Simulation summary

## tetragonal Co2HfV [P4/mmm]
r2SCAN meta-GGA results
electronic DOS in a window of about ±0.4 eV centered on the Fermi energy: 0.683 states/eV per atom
spin polarisation near the Fermi level: 71.59 %
largest normal-mode wavenumber at the simulation cell's Brillouin-zone center: 241.2 cm-1
highest spin magnetic moment among all atomic sites: 1.313 Bohr magnetons

## rhombohedral ZnGePAs [R3m]
r²SCAN+SOC results
atomic volume: 21.4 Å^3/atom

## orthorhombic NiAlGa [Amm2]
r2SCAN meta-GGA results
electronic DOS in a window of about ±0.2 eV centered on the Fermi energy: 0.361 states/eV per atom

## V6PtCd [Pm-3], on the lattice of V6PtIn
WC results
electronic DOS in a window of about ±0.2 eV centered on the Fermi energy: 1.436 states/eV per atom

## Ca2Mg3Ga [R-3m]
optB86b-vdW results
electronic DOS in a window of about ±0.4 eV centered on the Fermi energy: 0.622 states/eV per atom

## tetragonal CuAl3P2Se2 [P-4m2], +2% biaxial strain in the (001) plane
M06-SX results
theoretical bandgap energy: 2.09 eV

## monoclinic CdInGaSe2Te2 [C2], at 3 GPa
DFT (PBEsol) results
atomic volume: 27.9 Å^3/atom

## hexagonal KIrO2 [P6_3/mmc]
r2SCAN meta-GGA results
remark: doubtful: two programs disagree under PBEsol
E_f: -1.14 eV per atom

## cubic TiCoCuIn [F-43m]
PET-OMat-S (machine-learned potential) results
B0: 132 GPa

## hexagonal HfAg2 [P6/mmm]
DFT (PBEsol) results
C13: 67.45 GPa
C33: 232.8 GPa
C44: 31.35 GPa
directionally averaged bare plasma frequency: 5.262 eV
basal-plane Drude plasma energy ħω_p: 4.771 eV
ωp ∥ c: 6.126 eV

## tetragonal InAl2As3 [I-4m2]
GFN1-xTB (tight binding) results
remark: doubtful: it relaxed to a cell whose proportions differ from the given one's by over 8%
atomic volume: 23.0 Å^3/atom

## orthorhombic ordered Al0.25In0.75As0.25Sb0.75 [Pmm2]
r²SCAN+D4 results
atomic volume: 31.4 Å^3/atom

## tetragonal Sr4Cl3FAt4 [I-42m]
r²SCAN+D3(BJ) results
atomic volume: 31.6 Å^3/atom

## monoclinic LaY3Sb2Se2 [Pm], -1.5% biaxial strain in the (100) plane, other dimensions held
PET-OMAD-S (machine-learned potential) results
remark: without LO-TO splitting
highest phonon wavenumber at q = 0 (without LO–TO splitting): 200 cm-1

## rhombohedral Co3NiTe8 [R-3]
PET-OMat-S (machine-learned potential) results
E_f: -0.18 eV per atom

## rhombohedral Hf2NSe [R3m]
MACE-MPA-0 (machine-learned potential) results
polycrystalline shear modulus in the Voigt-Reuss-Hill approximation: 86.52 GPa
polycrystalline Young's modulus (Hill): 221.6 GPa
C11: 270.0 GPa
C12: 103.8 GPa
C13: 114.3 GPa
C33: 315.2 GPa